DFT results

Formula, Case, Functional, Remark, Reaction energy [eV]
regular Si-O bond near the interface of nitrided SiO2 on the Si(001) surface, "0.9 Å into the amorphous SiO2 from interface 1, total charge 0, reaction: among the atoms of Si-O + H2O, a step that breaks O-H and forms Si-O and O-H", DFT-HSE06, one path at one site in one model; the reactants have a lower arrangement; not checked against measurements, 1.62